With HSE06, we obtain for B on C's site next to B on Si's site in 4H-SiC [P63mc] (4H polytype, charge -1, spin 1/2, on the hexagonal site of Si and the quasi-cubic site of C, about Cs symmetry, nucleus: C with 1 B at 1.70 Å and 3 Si at 1.89 to 1.91 Å, 2.94 Å from the atom with the most spin) a principal ¹³C hyperfine value (smallest in size) of 5.87 MHz, a principal ¹³C hyperfine value (middle in size) of 7.08 MHz, a principal ¹³C hyperfine value (largest in size) of 19.8 MHz and a core-polarization part of the isotropic ¹³C hyperfine coupling of -4.03 MHz.
Calculations on substitutional F in cubic diamond (C) (charge -1, spin 1, about C3v symmetry, nucleus: C with 3 C at 1.46 to 1.48 Å, with the most spin, mean of 3 alike) with HSE06 yield a principal ¹³C hyperfine value (smallest in size) of 49.0 MHz, a principal ¹³C hyperfine value (middle in size) of 49.4 MHz, a principal ¹³C hyperfine value (largest in size) of 139 MHz and a core-polarization part of the isotropic ¹³C hyperfine coupling of -34.9 MHz.